{"compound": "ALD surface step Al(N(CH3)2)Cl2* → AlCl2* + N(CH3)2* on the Al/Ni-terminated NiAl(110) slab", "method": "optB88-vdW//rev-vdW-DF2", "remark": "the same calculation in rev-vdW-DF2 missed its lab check", "reaction barrier measured from the adsorbed reactant [eV]": 0.97, "apparent activation energy relative to the gas-phase reactant [eV]": -1.29}
{"compound": "the reaction MoH2(cyclo[CCHCHCHCH])(Cp)* → MoH2(Cp)* + cyclo[CCHCHCHCH]* on Mo(111)", "method": "rev-vdW-DF2", "remark": "this method missed its lab check", "reaction barrier measured from the adsorbed reactant [eV]": 0.50}
{"compound": "reaction Ru(EtCp)(dmpd)* → Ru(CH3C(CH)CHC(CH2)CH3)(EtCp)* + H* on Ru(0001) precovered with 5.0 H per nm²", "system": "1.59 nm² cell, dmpd: 2,4-dimethylpentadienyl", "method": "RPBE//rev-vdW-DF2", "remark": "the search may have missed a lower arrangement of the layer; the reactant is unbound in this method, so this means little", "reaction barrier measured from the adsorbed reactant [eV]": 1.25}
{"compound": "reaction Ir(cod)* → Ir* + cod* on Si-terminated IrSi(011) (axes b < a < c)", "system": "cod: 1,5-cyclooctadiene", "method": "rev-vdW-DF2", "remark": "this method missed its lab check; only an estimate, as no saddle converged", "reaction barrier measured from the adsorbed reactant [eV]": 2.61}
{"compound": "the reaction CH2CNH* → CH2CN* + H* on Ni/Si-terminated NiSi(111)", "method": "rev-vdW-DF2", "remark": "this method missed its lab check; the surface itself rearranges", "reaction barrier measured from the adsorbed reactant [eV]": 1.39, "apparent activation energy relative to the gas-phase reactant [eV]": -1.27}
{"compound": "surface reaction AlH(N(CH3)3)(ads) → AlH(ads) + N(CH3)3(ads) on Cu(111)", "method": "rev-vdW-DF2", "remark": "this method missed its lab check", "reaction barrier measured from the adsorbed reactant [eV]": 0.66}
{"compound": "WOCl3(ads) → WOCl2(ads) + Cl(ads) on the W(110) surface", "method": "r²SCAN+rVV10//rev-vdW-DF2", "remark": "the same calculation in rev-vdW-DF2 missed its lab check; further bonds break past the saddle", "reaction barrier measured from the adsorbed reactant [eV]": 0.18}
{"compound": "the reaction acac* → CH3CCHC(CH3)O* + O* on Al-terminated RuAl(100)", "system": "acac: acetylacetonate", "method": "rev-vdW-DF2", "remark": "this method missed its lab check", "reaction barrier measured from the adsorbed reactant [eV]": 0.65}
{"compound": "CH3N(CH3)CH2CHN(CH3)CH3(ads) → CH3N(CH3)CH2CN(CH3)CH3(ads) + H(ads) on the Ni(111) surface", "method": "rev-vdW-DF2", "remark": "this method missed its lab check", "reaction barrier measured from the adsorbed reactant [eV]": 0.50}
{"compound": "the reaction SiC* → C* + Si* on Rh(111)", "method": "RPBE//rev-vdW-DF2", "reaction barrier measured from the adsorbed reactant [eV]": 0.22}
{"compound": "reaction Ta(HN(CH3)2)N* → TaN* + HN(CH3)2* on N-terminated ε-TaN(10-11)", "method": "rev-vdW-DF2", "remark": "this method missed its lab check", "reaction barrier measured from the adsorbed reactant [eV]": 0.79}
{"compound": "the reaction Rh(CH2CHCH2)(CO)* → Rh(CH2CHCH2)* + CO* on Si-terminated MnP-type RhSi(011) (axes b < a < c)", "method": "rev-vdW-DF2", "remark": "this method missed its lab check; only an estimate, as no saddle converged", "reaction barrier measured from the adsorbed reactant [eV]": 1.37}